Computed values

Y2C3N6 (space group C2/m), -2.4% biaxial strain in the (001) plane / SCAN (remark: doubtful) / hole mass (harmonic mean over directions): 1.559 m_e
InGa3S4 (space group R3m), at 4 GPa / MS0 / hole mass (harmonic mean over directions): 0.383 m_e
InSeI (space group #156) / DFT (LDA) / hole mass (harmonic mean over directions): 0.523 m_e
Li3CuCl6 (space group #146) / DFT-r2SCAN / hole mass (harmonic mean over directions): 1.212 m_e / largest spin moment on one atom: 0.770 μB
Ga7PAs6 (space group #160) / DFT-PBEsol / hole mass (harmonic mean over directions): 0.091 m_e
CO2 (space group Pnma), at 0.5 GPa / r2SCAN+D3(BJ) / hole mass (harmonic mean over directions): 3.466 m_e
Ta2Pt2AlIn (space group #115) / HISS (remark: doubtful) / hole mass (harmonic mean over directions): 0.304 m_e
Mg2SnSiN4 (space group #82) / DFT-PBEsol / hole mass (harmonic mean over directions): 1.066 m_e / shear modulus (Hill average): 76.63 GPa / Young's modulus (Hill average): 196.8 GPa / elastic constant C11: 226.7 GPa / elastic constant C12: 103.3 GPa
Sn3Si3N8 (space group #5) / GLLB-SC (remark: doubtful) / hole mass (harmonic mean over directions): 1.685 m_e
BaHfSb2O8 (space group #164) / DFT-PBEsol (remark: doubtful) / hole mass (harmonic mean over directions): 2.673 m_e
C16H12Se2 (space group P21/c) / mBEEF / hole mass (harmonic mean over directions): 4.234 m_e
Hf2SnS4Se2 (space group P3m1) / rev-vdW-DF2 / hole mass (harmonic mean over directions): 0.316 m_e